Formula	System	Functional	Remark	Binding energy E$_b$ of the oxygen 1s level with respect to the vacuum level of the surface without adsorbates (calibrated to one measured line) [eV]	O 1s BE shift from the substrate signal [eV]
amorphous Al$_2$O$_3$ with a surface OH density of 7.2 nm⁻²	O atom (in a molecule with no bond to the surface; bonded to C; one of 3 alike) of intact adsorbed tricarbonyl(2,3-dimethylbutadiene)ruthenium, at a coverage of 0.90/nm²	HSE06 ΔSCF on r²SCAN+rVV10 geometries	its lab check passed, but had no case like this; one small patch, and a learned potential made the glass; the surface is metastable, as it has a lower form	539.11	3.12
pristine monoclinic HfO$_2$($\bar{1}$11)	surface O atom (bonded to 2 Hf, and to C of the adsorbate; level with the adsorbate-free surface's top heavy atom) beside intact adsorbed CF3COOH, at a coverage of 0.76/nm²	HSE06 ΔSCF on r²SCAN+rVV10 geometries	its lab check passed, but had no case like this; at best metastable, as a reacted form is lower; a bond of the surface opens	537.14	1.65
α-cristobalite SiO2(101) with 4.9 single silanols per nm²	O atom (in C3H9O5Si; bonded to C and Si; accepting an H bond from O; one of 2 alike) of the adsorbed product of the step O-SiMe(OMe)2* + O3 → O-Si(OMe)2(OOOMe)* (earlier: SiMe(OMe)3 binds at O-H and loses OMe as MeOH), coverage 0.61 per nm²	HSE06 ΔSCF on r²SCAN+rVV10 geometries	its lab check passed, but had no case like this; the product may have lower forms	538.55	0.60